First-principles data

- AuBa2In2 (Amm2): r2SCAN meta-GGA Au–In nearest-neighbor distance 2.88 angstrom, Ba–Au nearest-neighbor distance 3.50 angstrom, Ba–In nearest-neighbor distance 3.52 angstrom
- Ga2InSc6 (Immm): r2SCAN meta-GGA shortest Ga–Ga distance 2.46 angstrom, Sc–Ga nearest-neighbor distance 2.67 angstrom, Sc–In nearest-neighbor distance 3.01 angstrom
- AgI4LiNa2 (Pmn21): r²SCAN+rVV10 Li–I nearest-neighbor distance 2.74 angstrom, Ag–I nearest-neighbor distance 2.84 angstrom, Na–I nearest-neighbor distance 3.01 angstrom
- Sr2Zn3Ga5 (P-4m2): r2SCAN meta-GGA Zn–Ga nearest-neighbor distance 2.53 angstrom, shortest Zn–Zn distance 2.58 angstrom, shortest Ga–Ga distance 2.64 angstrom, Sr–Ga nearest-neighbor distance 3.30 angstrom
- CuInSr (P21/m): r2SCAN meta-GGA shortest Cu–Cu distance 2.62 angstrom, Cu–In nearest-neighbor distance 2.67 angstrom, Sr–Cu nearest-neighbor distance 2.97 angstrom
- Sr2Ti13O22 (C2): r²SCAN+U Ti–O nearest-neighbor distance 1.91 angstrom, Sr–O nearest-neighbor distance 2.67 angstrom
- BiBr2O2Sm (P4mm): r²SCAN+rVV10 Bi–O nearest-neighbor distance 2.31 angstrom, Sm–O nearest-neighbor distance 2.31 angstrom, Sm–Br nearest-neighbor distance 3.15 angstrom, Bi–Br nearest-neighbor distance 3.22 angstrom
- MgNiSn (Pnma): r2SCAN meta-GGA Ni–Sn nearest-neighbor distance 2.53 angstrom, Mg–Ni nearest-neighbor distance 2.66 angstrom
- AgCuScSe3 (Cmcm): r²SCAN+rVV10 Cu–Se nearest-neighbor distance 2.39 angstrom, Sc–Se nearest-neighbor distance 2.68 angstrom, Ag–Se nearest-neighbor distance 2.84 angstrom
- Hf2In5 (P4/mbm): r2SCAN meta-GGA Hf–In nearest-neighbor distance 3.04 angstrom, shortest In–In distance 3.06 angstrom
- F7GeIn (P21): r2SCAN meta-GGA Ge–F nearest-neighbor distance 1.74 angstrom, In–F nearest-neighbor distance 2.05 angstrom
- PbHg2O4 (C2/m): r2SCAN meta-GGA Hg–O nearest-neighbor distance 2.03 angstrom, Pb–O nearest-neighbor distance 2.12 angstrom
- AuBa2Mg3Sn4 (P-4m2): r2SCAN meta-GGA Mg–Sn nearest-neighbor distance 2.83 angstrom, Au–Sn nearest-neighbor distance 2.87 angstrom, Ba–Sn nearest-neighbor distance 3.68 angstrom
- Mg2Co3O8 (P63mc): r²SCAN+U Co–O nearest-neighbor distance 1.82 angstrom, Mg–O nearest-neighbor distance 1.91 angstrom
- CrFeRh14 (P4/mmm): r2SCAN meta-GGA Cr–Rh nearest-neighbor distance 2.67 angstrom, Fe–Rh nearest-neighbor distance 2.67 angstrom, shortest Rh–Rh distance 2.67 angstrom
- NaFe2Br8 (P-1): r²SCAN+U+rVV10 Fe–Br nearest-neighbor distance 2.33 angstrom, Na–Br nearest-neighbor distance 2.93 angstrom
- BC2Y2 (I4/mmm): r2SCAN meta-GGA B–C nearest-neighbor distance 1.49 angstrom, Y–C nearest-neighbor distance 2.39 angstrom
- GaNPtSr2 (P21/m): r2SCAN meta-GGA Ga–N nearest-neighbor distance 1.87 angstrom, Pt–Ga nearest-neighbor distance 2.41 angstrom, Sr–N nearest-neighbor distance 2.51 angstrom
- AsCaNi (I41md): r2SCAN meta-GGA Ni–As nearest-neighbor distance 2.32 angstrom, Ca–Ni nearest-neighbor distance 3.05 angstrom
- Br8CsPb2Pu (P2/m): r²SCAN+rVV10 Pu–Br nearest-neighbor distance 2.86 angstrom, Pb–Br nearest-neighbor distance 2.97 angstrom, Cs–Br nearest-neighbor distance 3.45 angstrom
- K4Cu3MgF12 (Cmmm): r2SCAN meta-GGA Cu–F nearest-neighbor distance 1.95 angstrom, Mg–F nearest-neighbor distance 1.98 angstrom, K–F nearest-neighbor distance 2.80 angstrom
- TaMo2B2 (P4/mbm): r2SCAN meta-GGA shortest B–B distance 1.91 angstrom, Mo–B nearest-neighbor distance 2.38 angstrom, Ta–B nearest-neighbor distance 2.47 angstrom
- CaGa9Mn2 (P6/mmm): r2SCAN meta-GGA Mn–Ga nearest-neighbor distance 2.34 angstrom, Ca–Ga nearest-neighbor distance 3.40 angstrom
- NiV2O6·4H2O (C2/c): r²SCAN+U O–H nearest-neighbor distance 0.97 angstrom, V–O nearest-neighbor distance 1.65 angstrom, Ni–O nearest-neighbor distance 2.01 angstrom